Calculated properties

According to AM05, Sc<sub>2</sub>GeSe [R-3m, rhombohedral] has a mean atomic volume of 20 Å^3/atom.
At the r2SCAN level, Ba<sub>3</sub>Y<sub>4</sub>O<sub>9</sub> [R3, rhombohedral] shows a formation enthalpy of -3.5 eV per atom.